compound & symmetry & system & method & CBM deformation potential E_def [eV] \\
\hline
VCs₂SbO₆ & Pnma & temperature: 900, bands: hse06, carriers: electrons, doping: 19 & strained cells' levels (r²SCAN, without spin-orbit coupling) & 2.7 \\
MgBa₃Te₂S₃ & P2₁ & - & strained cells' levels (r²SCAN, without spin-orbit coupling) & 2.3 \\